lacunar spinel GaMo4S8 (space group F-43m) was studied in PBEsol, where its maximum spin magnetic moment on a single atom equals 0.085 Bohr magnetons.

hexagonal VBaSe3 (space group P6_3/mmc) was studied in HSE06, where its maximum spin magnetic moment on a single atom equals 1.891 Bohr magnetons.